Computed values

Crystal & Symmetry & Case & Theory & Result & lab value \\
\hline
Sc3MoN4 & P-1 & - & HSE06 & calculated bandgap 0.28 eV & - \\
Mn$_{2}$InCr$_{3}$Se$_{8}$ & R$\bar{3}$m, no. 166 & - & r2SCAN & density ρ 5.32 g/cm3; energy relative to competing phases 20 meV/atom; crystal binding energy relative to isolated atoms 3.67 eV per atom & - \\
FeCo$_{5}$ & P$\bar{3}$m1, no. 164 & - & r2SCAN & compression modulus 204 GPa & - \\
Sc$_{3}$O$_{3}$(BO$_{3}$) & Cm, no. 8 & - & r2SCAN & atomic volume 11.2 Å³ per atom & - \\
Ba$_{2}$GaGeN & P2$_{1}$/m, no. 11 & - & r2SCAN & compression modulus 33 GPa & - \\
Sc2GeSe & R-3m & - & isotropic Eliashberg theory in r²SCAN & T$_{c}$ (iso. Eliashberg, r2SCAN, incl. any SOC correction) 0.0 K & - \\
MgMn$_{2}$Rh$_{2}$O$_{8}$ & Imm2, no. 44 & - & r²SCAN+U & density ρ 5.31 g/cm3; energy relative to competing phases 42 meV/atom & - \\
scheelite lutetium orthovanadate & - & - & Boltzmann equation in r²SCAN & fractional contribution of intermode tunnelling to κ$_{ph}$ at T = 300 K from the phonon Boltzmann equation in r2SCAN 5.74 %; max-to-min anisotropy ratio of the phonon thermal conductivity at 300 K from r²SCAN BTE calculations 1.24; lowest directional κ$_{L}$ at 300 K (r2SCAN, phonon BTE) 5.42 W m-1 K-1; ⟨Γ/ω⟩ (phonon BTE, r2SCAN, 300 K) 1.81 %; mean phonon thermal conductivity at 300 K calculated with the r2SCAN functional 6.3 W m-1 K-1 & LuVO4 (I41/amd): thermal conductivity = 7.5 W/(m K) (single crystal, along a, undoped, approximate literature average) \\
Sc$_{4}$Ir$_{2}$Pd & R$\bar{3}$m, no. 166 & - & r²SCAN, Reuss's bound at 300 K & bulk modulus in the Reuss approximation at T = 300 K from the r2SCAN meta-GGA 123.2 GPa & - \\
LiInTeS & I2$_{1}$2$_{1}$2$_{1}$, no. 24 & - & Boltzmann equation in r²SCAN+rVV10 & fractional contribution of intermode tunnelling to κ$_{ph}$ at T = 300 K from the phonon Boltzmann equation in r2SCAN 1.45 %; max-to-min anisotropy ratio of the phonon thermal conductivity at 300 K from r²SCAN BTE calculations 1.27; lowest directional κ$_{L}$ at 300 K (r2SCAN, phonon BTE) 4.08 W m-1 K-1; ⟨Γ/ω⟩ (phonon BTE, r2SCAN, 300 K) 1.45 %; BTE-calculated mean phonon thermal conductivity κ$_{ph}$ at 300 K using the r²SCAN functional 4.57 W m-1 K-1 & - \\
CaMnFeSi2 & I-4m2 & - & r2SCAN & compression modulus 85 GPa & - \\
Ca$_{2}$Pt$_{7}$InP$_{3}$ & I$\bar{4}$m2, no. 119 & (114) surface plane & r2SCAN & γ$_{surf}$ 1.17 J/m² & - \\
Sc$_{2}$AsTe & R$\bar{3}$m, no. 166 & - & r2SCAN & reflectance difference between polarizations at 800 nm 15 points & - \\
Sc$_{3}$Hf$_{3}$N$_{5}$ & C2/m, no. 12 & - & r2SCAN & r2SCAN plasma frequency 4.31 eV; r2SCAN resistivity of a square wire of width 8 nm at 300 K 31.6 micro-ohm cm; r2SCAN electron-phonon resistivity at 77 K in the Ziman approximation 1.84 micro-ohm cm; electron transport lifetime τ$_{tr}$ at 300 K (Drude model, r2SCAN) 11.3 fs; phonon-limited temperature coefficient of resistivity α (300 K) 0.458 % per K; ρ$_{max}$/ρ$_{min}$ over crystal directions in r2SCAN 2.21 & - \\
Ag$_{2}$In$_{2}$Te$_{3}$Se & C2, no. 5 & - & r2SCAN & atomic volume 32.5 Å³ per atom & - \\
HfZnAl$_{2}$ & P4/mmm, no. 123 & - & r²SCAN+rVV10 & net magnetization 0.00 Bohr magnetons per atom & - \\